DFT results

crystal, functional, remark, activation energy for migration of the Be–vacancy pair on Rh sites [eV], migration barrier of the Be interstitial or interstitialcy [eV]
Be diffusion in bulk Rh, RPBE, the same calculation in r2SCAN missed its lab check, 1.10, 2.13